Computed values

Calculations on Ca3IrCu (Pmmn) with r2SCAN yield an average atomic basin volume of calcium from Bader analysis of 16.2 Å³, an average atomic basin volume of iridium from Bader analysis of 40.7 Å³ and an average atomic basin volume of copper from Bader analysis of 35.7 Å³.
With r2SCAN, we obtain for ScTa4S8 (P6_3/mmc) an average atomic basin volume of scandium from Bader analysis of 10.3 Å³, an average atomic basin volume of tantalum from Bader analysis of 13.2 Å³ and an average atomic basin volume of sulfur from Bader analysis of 23.3 Å³.
With r2SCAN+rVV10, we obtain for Ra2SnTe2S2 (P21/m) an average atomic basin volume of radium from Bader analysis of 31.9 Å³, an average atomic basin volume of tin from Bader analysis of 20.6 Å³, an average atomic basin volume of tellurium from Bader analysis of 49.4 Å³ and an average atomic basin volume of sulfur from Bader analysis of 31.9 Å³.
Calculations on C2H6ClN5O4 (P-1) with r2SCAN+rVV10 yield an average atomic basin volume of carbon from Bader analysis of 4.5 Å³, an average atomic basin volume of hydrogen from Bader analysis of 2.7 Å³, an average atomic basin volume of oxygen from Bader analysis of 16.2 Å³, an average atomic basin volume of nitrogen from Bader analysis of 14.4 Å³ and an average atomic basin volume of chlorine from Bader analysis of 5.3 Å³.
Calculations on Li3La3InSi2 (P-62m) with r2SCAN yield an average atomic basin volume of lithium from Bader analysis of 4.1 Å³, an average atomic basin volume of lanthanum from Bader analysis of 26.1 Å³, an average atomic basin volume of indium from Bader analysis of 55.3 Å³ and an average atomic basin volume of silicon from Bader analysis of 39.7 Å³.
Calculations on Bi(BF4)3 (P63/m) with r2SCAN yield an average atomic basin volume of bismuth from Bader analysis of 15.2 Å³, an average atomic basin volume of boron from Bader analysis of 1.0 Å³ and an average atomic basin volume of fluorine from Bader analysis of 14.4 Å³.
With r2SCAN, we obtain for La5Ge2Bi (I4/mcm) an average atomic basin volume of lanthanum from Bader analysis of 28.2 Å³, an average atomic basin volume of germanium from Bader analysis of 33.4 Å³ and an average atomic basin volume of bismuth from Bader analysis of 46.9 Å³.
Calculations on Sr2Co2O5 (Cm) with r2SCAN+U yield an average atomic basin volume of strontium from Bader analysis of 17.0 Å³, an average atomic basin volume of cobalt from Bader analysis of 9.3 Å³ and an average atomic basin volume of oxygen from Bader analysis of 14.4 Å³.
With r2SCAN, we obtain for Ca3Pd4Sn4 (I-43m) an average atomic basin volume of calcium from Bader analysis of 16.3 Å³, an average atomic basin volume of palladium from Bader analysis of 23.8 Å³ and an average atomic basin volume of tin from Bader analysis of 30.5 Å³.
Calculations on Cs3Pr2HoSe6 (C2/m) with r2SCAN+rVV10 yield an average atomic basin volume of cesium from Bader analysis of 37.8 Å³, an average atomic basin volume of praseodymium from Bader analysis of 21.0 Å³, an average atomic basin volume of holmium from Bader analysis of 16.5 Å³ and an average atomic basin volume of selenium from Bader analysis of 38.7 Å³.
Calculations on SrAu3Sc4O12 (Im-3) with r2SCAN yield an average atomic basin volume of strontium from Bader analysis of 15.4 Å³, an average atomic basin volume of gold from Bader analysis of 15.9 Å³, an average atomic basin volume of scandium from Bader analysis of 8.3 Å³ and an average atomic basin volume of oxygen from Bader analysis of 12.2 Å³.
Calculations on CoIr (R-3m) with r2SCAN yield an average atomic basin volume of cobalt from Bader analysis of 10.2 Å³ and an average atomic basin volume of iridium from Bader analysis of 15.4 Å³.
With r2SCAN, we obtain for Ra2YbAg5S6 (C2/m) an average atomic basin volume of silver from Bader analysis of 19.9 Å³, an average atomic basin volume of radium from Bader analysis of 29.6 Å³, an average atomic basin volume of ytterbium from Bader analysis of 15.3 Å³ and an average atomic basin volume of sulfur from Bader analysis of 26.6 Å³.
Calculations on La2YAl (P4mm) with r2SCAN yield an average atomic basin volume of lanthanum from Bader analysis of 34.1 Å³, an average atomic basin volume of yttrium from Bader analysis of 23.4 Å³ and an average atomic basin volume of aluminum from Bader analysis of 33.6 Å³.
With r2SCAN, we obtain for Ir2HfAl (P4/mmm) an average atomic basin volume of iridium from Bader analysis of 22.4 Å³, an average atomic basin volume of hafnium from Bader analysis of 12.0 Å³ and an average atomic basin volume of aluminum from Bader analysis of 4.5 Å³.
Calculations on C7H11N3O2S (P-1) with r2SCAN+rVV10 yield an average atomic basin volume of carbon from Bader analysis of 8.4 Å³, an average atomic basin volume of hydrogen from Bader analysis of 6.2 Å³, an average atomic basin volume of oxygen from Bader analysis of 16.4 Å³, an average atomic basin volume of nitrogen from Bader analysis of 11.0 Å³ and an average atomic basin volume of sulfur from Bader analysis of 27.2 Å³.
Calculations on KIn4 (I4/mmm) with r2SCAN yield an average atomic basin volume of potassium from Bader analysis of 22.2 Å³ and an average atomic basin volume of indium from Bader analysis of 31.9 Å³.
With r2SCAN, we obtain for beta-cesium sulfate an average atomic basin volume of cesium from Bader analysis of 34.5 Å³, an average atomic basin volume of sulfur from Bader analysis of 3.5 Å³ and an average atomic basin volume of oxygen from Bader analysis of 17.3 Å³.
With r2SCAN+U, we obtain for MgZn4Co6O16 (Cm) an average atomic basin volume of magnesium from Bader analysis of 4.5 Å³, an average atomic basin volume of zinc from Bader analysis of 9.9 Å³, an average atomic basin volume of cobalt from Bader analysis of 7.0 Å³ and an average atomic basin volume of oxygen from Bader analysis of 11.3 Å³.
With r2SCAN+rVV10, we obtain for CsK2HgCl5 (Immm) an average atomic basin volume of cesium from Bader analysis of 39.8 Å³, an average atomic basin volume of potassium from Bader analysis of 21.5 Å³, an average atomic basin volume of mercury from Bader analysis of 18.8 Å³ and an average atomic basin volume of chlorine from Bader analysis of 33.8 Å³.
With r2SCAN+rVV10, we obtain for C10H12ClN3O3S (Cc) an average atomic basin volume of carbon from Bader analysis of 10.7 Å³, an average atomic basin volume of hydrogen from Bader analysis of 5.0 Å³, an average atomic basin volume of oxygen from Bader analysis of 16.8 Å³, an average atomic basin volume of nitrogen from Bader analysis of 13.6 Å³, an average atomic basin volume of sulfur from Bader analysis of 5.8 Å³ and an average atomic basin volume of chlorine from Bader analysis of 34.6 Å³.
With r2SCAN+rVV10, we obtain for NaZn2GaSe4 (I-42m) an average atomic basin volume of sodium from Bader analysis of 9.6 Å³, an average atomic basin volume of zinc from Bader analysis of 15.3 Å³, an average atomic basin volume of gallium from Bader analysis of 14.4 Å³ and an average atomic basin volume of selenium from Bader analysis of 34.9 Å³.
With r2SCAN+U+rVV10, we obtain for KTiVBr6 (C2/c) an average atomic basin volume of potassium from Bader analysis of 21.9 Å³, an average atomic basin volume of titanium from Bader analysis of 10.4 Å³, an average atomic basin volume of vanadium from Bader analysis of 12.2 Å³ and an average atomic basin volume of bromine from Bader analysis of 38.3 Å³.
Calculations on C11H10O4 (P-1) with r2SCAN+rVV10 yield an average atomic basin volume of carbon from Bader analysis of 9.4 Å³, an average atomic basin volume of hydrogen from Bader analysis of 5.9 Å³ and an average atomic basin volume of oxygen from Bader analysis of 15.6 Å³.
Calculations on Cs2NaAuBr6 (I4/mmm) with r2SCAN+rVV10 yield an average atomic basin volume of cesium from Bader analysis of 40.0 Å³, an average atomic basin volume of sodium from Bader analysis of 9.0 Å³, an average atomic basin volume of gold from Bader analysis of 19.4 Å³ and an average atomic basin volume of bromine from Bader analysis of 38.6 Å³.
Calculations on K2TeI6 (P21/c) with r2SCAN+rVV10 yield an average atomic basin volume of potassium from Bader analysis of 23.0 Å³, an average atomic basin volume of tellurium from Bader analysis of 23.1 Å³ and an average atomic basin volume of iodine from Bader analysis of 50.1 Å³.
Calculations on Ca3MgIn12 (P4/mmm) with r2SCAN yield an average atomic basin volume of calcium from Bader analysis of 14.6 Å³, an average atomic basin volume of magnesium from Bader analysis of 8.0 Å³ and an average atomic basin volume of indium from Bader analysis of 29.5 Å³.
With r2SCAN+rVV10, we obtain for SrSnS3 (R-3) an average atomic basin volume of strontium from Bader analysis of 19.4 Å³, an average atomic basin volume of tin from Bader analysis of 14.9 Å³ and an average atomic basin volume of sulfur from Bader analysis of 31.3 Å³.
Calculations on Cu3Au (P6_3/mmc) with r2SCAN yield an average atomic basin volume of copper from Bader analysis of 11.2 Å³ and an average atomic basin volume of gold from Bader analysis of 18.3 Å³.
With r2SCAN+U+rVV10, we obtain for VI3 (C2/c) an average atomic basin volume of vanadium from Bader analysis of 11.4 Å³ and an average atomic basin volume of iodine from Bader analysis of 44.1 Å³.
Calculations on PrNi4B (P6/mmm) with r2SCAN yield an average atomic basin volume of praseodymium from Bader analysis of 17.9 Å³, an average atomic basin volume of nickel from Bader analysis of 12.7 Å³ and an average atomic basin volume of boron from Bader analysis of 7.9 Å³.
Calculations on La6Au2N (P21/c) with r2SCAN yield an average atomic basin volume of lanthanum from Bader analysis of 29.2 Å³, an average atomic basin volume of gold from Bader analysis of 37.3 Å³ and an average atomic basin volume of nitrogen from Bader analysis of 15.2 Å³.